{"formula": "I4/mcm Pt3Ge(112)/I41/amd Mg2NF(101) interface", "xc": "r²SCAN+rVV10 with HSE06 band edges", "remark": "this method failed a lab check: a barrier's change between two metals on one substrate", "Ec − EF at the interface [eV]": 1.94, "EF − Ev at the interface [eV]": 1.73}
{"formula": "Fm-3m AcH2(110) on F-43m GaSb(110)", "xc": "r²SCAN+rVV10", "shortest interatomic distance across the interface [angstrom]": 2.97, "interfacial dipole [eV]": -2.31}
{"formula": "P63/mmc MoTe2(0001) on I41/a ZrGeO4(112)", "xc": "r²SCAN+rVV10", "separation work [J m⁻²]": 0.451, "shortest interatomic distance across the interface [angstrom]": 3.11, "interfacial dipole [eV]": -0.440}
{"formula": "Si(111)–Ti interface", "xc": "r2SCAN", "specific interfacial energy [J m⁻²]": -1.70}
{"formula": "Cmcm KCuO2(110) on P63/mmc MoS2(0001)", "xc": "r²SCAN+rVV10", "separation work [J m⁻²]": 0.289, "shortest interatomic distance across the interface [angstrom]": 3.18, "interfacial dipole [eV]": -0.871}
{"formula": "AgTaO3/KxNa1−xSbO3 (x = 0.5) heterostructure on GdScO3(001)", "xc": "a dielectric-dependent hybrid + spin-orbit coupling", "VBM of the first layer relative to the second layer [eV]": 0.986, "computed Eg(first layer) [eV]": 3.28, "computed Eg(second layer) [eV]": 2.19}
{"formula": "Cmcm CaAg(111) on R3m InGaZnO4(11-20)", "xc": "r²SCAN+rVV10", "remark": "this method failed a lab check: work of separation", "separation work [J m⁻²]": 2.51}
{"formula": "ZnS1−xSex (x = 0.9375)/ZnxMg1−xS (x = 0.9375) heterostructure on Zn0.4375Mg0.5625S(110)", "xc": "HSE06 + spin-orbit coupling", "CBM of the second layer relative to the first layer [eV]": -0.0118, "VBM of the first layer relative to the second layer [eV]": 0.732, "computed Eg(first layer) [eV]": 2.38, "computed Eg(second layer) [eV]": 3.10}
{"formula": "InGaP2(001)–Y3Si5 interface", "xc": "r2SCAN", "specific interfacial energy [J m⁻²]": -0.409}
{"formula": "film of F-43m BeS(110) on R-3m RbHoO2(10-14), coincidence cell 3", "xc": "r²SCAN+rVV10 with HSE06 band edges", "remark": "4f levels left out", "VBM of the film relative to the substrate [eV]": 0.0568, "CBM of the film relative to the substrate [eV]": -0.929}
{"formula": "tetragonal Ti2Si", "sg": "I4/mcm", "xc": "r2SCAN", "r2SCAN work of adhesion to Al(111) [J m⁻²]": 3.38, "ratio of work of adhesion to work of cohesion for the interface with Al(111) (DFT-r2SCAN)": 1.793}
{"formula": "Pm-3m BaMoO3(100) on P4mm PbTiO3(100)", "xc": "r²SCAN+rVV10", "remark": "this method failed a lab check: work of separation", "separation work [J m⁻²]": 2.82}
{"formula": "Fm-3m RbH(100) on P21/m ZrSe3(001)", "xc": "r²SCAN+rVV10", "separation work [J m⁻²]": 0.282, "shortest interatomic distance across the interface [angstrom]": 3.47, "interfacial dipole [eV]": -1.70}
{"formula": "Im-3m Nb(110) on R-3c NdAlO3(11-20), fit 3", "xc": "r²SCAN+rVV10", "shortest interatomic distance across the interface [angstrom]": 2.13, "interfacial dipole [eV]": 1.05}
{"formula": "film of R3m BaTiO3(11-20) on P42/mnm SnO2(100), coincidence cell 2", "xc": "r²SCAN+rVV10 with HSE06 band edges", "VBM of the film relative to the substrate [eV]": 0.506, "CBM of the film relative to the substrate [eV]": 1.32}
{"formula": "film of Fd-3m Gd2Ti2O7(110) on Pm-3m BaSnO3(110)", "xc": "r²SCAN+rVV10 with HSE06 band edges", "remark": "4f levels left out", "VBM of the film relative to the substrate [eV]": 0.0272, "CBM of the film relative to the substrate [eV]": 1.93}
{"formula": "P4/mmm TlAlF4(001) on P21/c TaON(100)", "xc": "r²SCAN+rVV10 with HSE06 band edges", "VBM of the film relative to the substrate [eV]": 0.250, "CBM of the film relative to the substrate [eV]": 2.44}
{"formula": "Pm-3m ScAl3(110) on R-3m RbDyS2(10-14)", "xc": "r²SCAN+rVV10", "shortest interatomic distance across the interface [angstrom]": 2.40, "interfacial dipole [eV]": 1.08}
{"formula": "Pb(111) on ZrSiO4(100) (zircon structure)", "xc": "r²SCAN+rVV10", "remark": "this method failed a lab check: a work of adhesion's change between two substrates", "ideal work of separation (W_sep) [J m⁻²]": 0.450, "min(W_sep, 2γ_metal) [J m⁻²]": 0.445, "contact angle [°]": 92.5}
{"formula": "P63/mcm Y5Si3(10-10) on C2/m Ni3Sn4(001)", "xc": "r²SCAN+rVV10", "separation work [J m⁻²]": 2.43, "shortest interatomic distance across the interface [angstrom]": 2.41, "work function of the film minus that of the substrate [eV]": -1.44}
{"formula": "Pnma ZrGe(001) on P-31m InSiTe3(0001)", "xc": "r²SCAN+rVV10", "shortest interatomic distance across the interface [angstrom]": 2.67, "interfacial dipole [eV]": -0.680}
{"formula": "Im-3m Li(110) on P63mc MoN(10-11), coincidence cell 3", "xc": "r²SCAN+rVV10", "separation work [J m⁻²]": 2.37, "shortest interatomic distance across the interface [angstrom]": 1.97, "work function of the film minus that of the substrate [eV]": -0.591}
{"formula": "P63/mmc MoS2(0001) on P63/mmc InSe(0001)", "xc": "r²SCAN+rVV10 with HSE06 band edges", "VBM of the film relative to the substrate [eV]": 0.172, "CBM of the film relative to the substrate [eV]": 0.497}
{"formula": "GaP1−xSbx (x = 0.5)/ZnxMg1−xS (x = 0.125) heterostructure on GaAs(110)", "xc": "HSE06 + spin-orbit coupling", "remark": "this method failed a lab check: barrier for electrons", "CBM of the second layer relative to the first layer [eV]": 0.322}
{"formula": "P6/mmm TaB2(10-12) on Fm-3m Pt(100)", "xc": "r²SCAN+rVV10", "separation work [J m⁻²]": 5.28, "shortest interatomic distance across the interface [angstrom]": 2.11, "work function of the film minus that of the substrate [eV]": -1.74}
{"formula": "monoclinic Ga3Co6Fe", "sg": "P21/m", "case": "(1 0 -2) surface", "xc": "r2SCAN", "vacuum work function [eV]": 4.75}
{"formula": "P42/nmc Nb4O5(100) on Fd-3m C(111)", "xc": "r²SCAN+rVV10", "shortest interatomic distance across the interface [angstrom]": 2.13}
{"formula": "copper containing dissolved gallium at 600 kelvin", "xc": "r2SCAN", "free energy of solute segregation to grain boundaries [eV]": -0.226, "solute segregation energy at the strongest trapping site [eV]": -0.296, "change in crystal volume due to one solute atom [Å3]": 2.93}
{"formula": "R-3m Th3N4(0001) on Cmc21 Rb2Se3(110)", "xc": "r²SCAN+rVV10", "separation work [J m⁻²]": 0.412, "shortest interatomic distance across the interface [angstrom]": 2.60, "interfacial dipole [eV]": 0.663}
{"formula": "R-3c Al2O3(01-12) on Pna21 LiB3O5(100)", "xc": "r²SCAN+rVV10", "separation work [J m⁻²]": 1.40, "shortest interatomic distance across the interface [angstrom]": 1.40, "interfacial dipole [eV]": -0.562}
{"formula": "1L-GeBi2Te4/1L-MoSe2", "xc": "r²SCAN+rVV10 with HSE06 band edges", "remark": "this method failed a lab check: barrier for holes", "VBM of the bottom layer relative to the top layer [eV]": -0.249}
{"formula": "I4/mmm In(101) on Fm-3m PtIn2(111)", "xc": "r²SCAN+rVV10", "separation work [J m⁻²]": 1.35, "shortest interatomic distance across the interface [angstrom]": 2.75, "work function of the film minus that of the substrate [eV]": -0.349}